We ran HSE06 on r2SCAN geometries on an O atom (bonded to 1 In, 1 Ga and 1 Zn; 1.59 Å from the defect) at interstitial H (charge +1; as a hydroxyl; nearest metals Zn at 2.5 Å, In at 2.6 Å, Ga at 2.7 Å, In at 2.8 Å and Zn at 2.9 Å) in amorphous phase of In-Ga-Zn-O with 1:1:4 cation stoichiometry (remark: such values missed their lab check; a learned potential made the glass) and found that its electric quadrupole coupling constant C_Q of the O-17 nucleus is -3.59 MHz.

When hexagonal BaSn5 (P6/mmm) (cell and coordinates from the r²SCAN meta-GGA) is calculated with GGA-PBEsol, the Sharvin conductance per unit area through the (0001) plane is 0.288 ×10¹⁵ S/m², the Sharvin conductance per unit area through the (10-10) plane is 0.662 ×10¹⁵ S/m², the Sharvin conductance per unit area through the (11-20) plane is 0.675 ×10¹⁵ S/m² and the Sharvin conductance per unit area through the (10-11) plane is 0.594 ×10¹⁵ S/m².